Calculated properties

With HSE06 hybrid DFT, we obtain for chlorine replacing carbon in 4H-SiC (4H polytype, charge 0, spin 1/2, on the hexagonal site of C, about Cs symmetry, nucleus: C with 4 Si at 1.88 to 1.89 Å, 4.38 Å from the atom with the most spin, mean of 2 alike) an A(¹³C) principal value (smallest in magnitude) of 18.8 MHz, a ¹³C hyperfine tensor eigenvalue with the second-largest absolute value of 18.8 MHz, an A(¹³C) principal value (largest in magnitude) of 23.5 MHz and a core-polarization correction to the ¹³C Fermi-contact hyperfine coupling of -1.20 MHz.